First-principles data

crystal & space group & case & method & remark & result \\
\hline
Zr2Fe3Si & P63/mmc & (11-20) surface, slab: large & RPBE & - & ΔE_O (RPBE) -2.385 eV \\
BaInSn & P6$_3$/mmc & (10$\bar{1}$4) facet & r²SCAN & on (10−14), with the saddle 0.05 eV below the gas & energy barrier for dissociating gaseous CO$_2$ on the surface (r²SCAN) 0.00 eV \\
MnFeB & Fmmm & (101) facet & r²SCAN & - & work function Φ 3.90 eV \\
CaAu2Al3 & C2/m & (11-3) surface & the study of adsorption in HSE06+D4 (starting from r²SCAN's structures) & - & HSE06-D4 E$_{ad}$ of O -2.22 eV \\
O'3-sodium nickel oxide & - & - & r²SCAN+U+rVV10 & - & ΔH$_f$ -1.35 eV per atom \\
Dy$_2$CdTe$_4$ & Fd$\bar{3}$m & - & r²SCAN & - & compression modulus 45 GPa \\
ZnMnF$_6$ & R$\bar{3}$ & ion: F, by: vacancy, directions: 1 & a search for hops corrected in HSE06 (with a learned potential, which alone relaxed some or all structures) & here with no correction for the supercell's size & E$_m$(V_F) along the lowest-barrier path (HSE06) 1.028 eV \\
ZrNi$_4$Ag & F$\bar{4}$3m & - & r²SCAN & - & ΔH$_f$ -0.32 eV per atom \\